Calculated properties

We ran PBEsol (partly with r2SCAN force constants) + T-matrix and Boltzmann transport on a F dopant on an O site in beta-Ga₂O₃ (O_3c site (2 oct. Ga nearest neighbors), charge +1 e, w/o free-carrier scattering, directional avg.) (remark: the same calculation in r2SCAN missed its lab check on dopants that give free carriers; the defect's scattering is probably a little low) and found that its defect density threshold for 10% suppression of κph at room temperature is 2e+20 cm⁻³.
When Cd on Ga's site in wurtzite GaN (space group P63mc) (charge -1, no free-carrier scattering, averaged over directions) is calculated with r2SCAN + T-matrix and Boltzmann transport (remark: this method missed its lab check on dopants that give free carriers; the defect's scattering is probably a little low), the defect density threshold for 10% suppression of κph at room temperature is 5.9e+18 cm⁻³ and the defect density threshold for 50% suppression of κph at room temperature is 1e+20 cm⁻³.
When H at an interstitial site in zinc-blende AlAs (charge state -1, free-carrier scattering neglected) is calculated with r2SCAN + T-matrix and Boltzmann transport (remark: this method missed its lab check on dopants that give free carriers; the defect's scattering is probably a little low), the defect density threshold for 10% suppression of κph at room temperature is 5.1e+18 cm⁻³ and the defect density threshold for 50% suppression of κph at room temperature is 7.1e+19 cm⁻³.
We ran PBEsol (partly with r2SCAN force constants) + T-matrix and Boltzmann transport on a Pb dopant on a Si site in zinc-blende Ge₀.₅Si₀.₅ (space group F-43m, No. 216) (ordered structure, neutral charge state) (remark: the same calculation in r2SCAN missed its lab check; the real, disordered material conducts heat much less well) and found that its defect density threshold for 10% suppression of κph at room temperature is 9.2e+17 cm⁻³ and its defect density threshold for 50% suppression of κph at room temperature is 3.5e+19 cm⁻³.
When a Ca dopant on a Ga site in zinc-blende GaAs (space group F-43m, No. 216) (charge state -1, free-carrier scattering neglected) is calculated with PBEsol (partly with r2SCAN force constants) + T-matrix and Boltzmann transport (remark: the same calculation in r2SCAN missed its lab check on dopants that give free carriers; the defect's scattering is probably a little low; from a small supercell, whose images affect the defect strongly), the defect density threshold for 10% suppression of κph at room temperature is 3.3e+18 cm⁻³ and the defect density threshold for 50% suppression of κph at room temperature is 8.4e+19 cm⁻³.
We ran HSE06 (partly with r2SCAN force constants) + T-matrix and Boltzmann transport on C at an interstitial site in cubic BP (charge state +1, 1 unpaired electron, free-carrier scattering neglected) (remark: the same calculation in r2SCAN missed its lab check on dopants that give free carriers; leaves out scattering by the defect's spin or reorientation; from a small supercell, whose images affect the defect strongly) and found that its defect density threshold for 10% suppression of κph at room temperature is 2.7e+18 cm⁻³ and its defect density threshold for 50% suppression of κph at room temperature is 4.5e+19 cm⁻³.
When a N dopant on a C site in 3C-SiC (charge state +1, free-carrier scattering neglected) is calculated with r2SCAN + T-matrix and Boltzmann transport (remark: this method missed its lab check on dopants that give free carriers; the defect's scattering is probably a little low; the change in the bonds probably reaches beyond the atoms calculated), the defect density threshold for 10% suppression of κph at room temperature is 2.8e+20 cm⁻³.
We ran r2SCAN + T-matrix and Boltzmann transport on a P dopant on a Zn site in ZnInGaO₄ (space group R3m, No. 160) (ordered structure, charge state +3, phonon-carrier scattering neglected, directionally averaged) (remark: this method missed its lab check on dopants that give free carriers; the defect's scattering is probably a little low; the real, disordered material conducts heat much less well) and found that its defect density threshold for 10% suppression of κph at room temperature is 1.5e+19 cm⁻³ and its defect density threshold for 50% suppression of κph at room temperature is 3e+20 cm⁻³.
When an As dopant on a B site in c-BN (charge state +2, free-carrier scattering neglected) is calculated with r2SCAN + T-matrix and Boltzmann transport (remark: this method missed its lab check on dopants that give free carriers; the defect's scattering is probably a little low), the defect density threshold for 10% suppression of κph at room temperature is 3e+18 cm⁻³ and the defect density threshold for 50% suppression of κph at room temperature is 6.2e+19 cm⁻³.
We ran r2SCAN + T-matrix and Boltzmann transport on substitutional Al in C (space group Fd-3m, No. 227) (charge state -1, free-carrier scattering neglected) (remark: this method missed its lab check on dopants that give free carriers) and found that its defect density threshold for 10% suppression of κph at room temperature is 1.8e+18 cm⁻³ and its defect density threshold for 50% suppression of κph at room temperature is 3.1e+19 cm⁻³.
When a Na dopant on an Al site in alpha-Al₂O₃ (q = -2, w/o free-carrier scattering, directional avg.) is calculated with r2SCAN + T-matrix and Boltzmann transport (remark: this method missed its lab check on dopants that give free carriers; the defect's scattering is probably a little low), the defect density threshold for 10% suppression of κph at room temperature is 6.5e+19 cm⁻³.
When Si on In's site in zinc-blende InAs (space group F-43m) (charge +1, no free-carrier scattering) is calculated with r2SCAN + T-matrix and Boltzmann transport (remark: this method missed its lab check on dopants that give free carriers; the defect's scattering is probably a little low; the host's gap nearly or wholly closes in this functional), the defect density threshold for 10% suppression of κph at room temperature is 2.1e+19 cm⁻³ and the defect density threshold for 50% suppression of κph at room temperature is 3.4e+20 cm⁻³.